DFT results

With HSE, we obtain for a neutral Pd vacancy (14-fold site) in Pd4Bi3 (I4/mmm) (35-atom cell) a density of states within about 0.4 eV of the Fermi level of 0.307 states/eV per atom.
Calculations on a Pd atom occupying an Au lattice site (4-fold site) in BaAu2GaSi (Cmme, no. 67) (1 in 12) with r²SCAN yield a density of states within about 0.4 eV of the Fermi level of 0.484 states/eV per atom.
With GGA-PBEsol, we obtain for a neutral Ca-on-Ru antisite in Ca2RuZn3 (R-3m) (24-atom cell, from the pure elements) a formation energy of 1.8 eV.
Calculations on Ba3PbCu4Te8 (I4mm, no. 107) with MACE-MPA-0 (machine-learned potential) yield a highest zone-centre vibration of the computed cell of 161.3 cm⁻¹.
With GGA-PBEsol, we obtain for a neutral vacancy on the Ca sublattice in a sheet of Ca2MnBr6 (27-atom cell) an electron affinity of 6.0 eV.
With r²SCAN, we obtain for Sb substituting for Mg (site 2 of 2) in Mg3V2O8 (Cmce) (1 in 6) a net spin moment of the cell of 1 μB and a largest spin moment on one atom of 0.420 μB.
Calculations on a neutral vacancy on the Pd sublattice (next to 2 Au, 6 Pd and 4 Zn) in Pd5Au2Zn2 (C2/m, no. 12) (36-atom cell, from the pure elements) with PET-OMat-S (machine-learned potential) yield a formation energy of 0.9 eV.
With HSE, we obtain for the (010) surface plane of Pb6S2SeTe3 (C2/m, no. 12) (19.7 Å film) a calculated band gap of 0.9 eV.
With TM, we obtain for a neutral vacancy on the Ti sublattice in BaTi2Nb2O6 (P4/mmm, no. 123) (33-atom cell) a calculated gap between filled and empty levels of 0.000 eV.
With r2SCAN+SOC, we obtain for Mg2Pt6B (Fm-3m, no. 225) a density of states within about 0.4 eV of the Fermi level of 0.466 states/eV per atom.
With r²SCAN, we obtain for a (0001) film of Pt2Au (about 14 Å thick ({111} on the underlying cubic axes)) a work function of 5.9 eV.
Calculations on an atomically thin sheet of HfZrSnS6 (R3, no. 146) (1 layer) with SevenNet-l3i5+D3(BJ) (machine-learned potential) yield a cleavage energy of 0.4 J/m².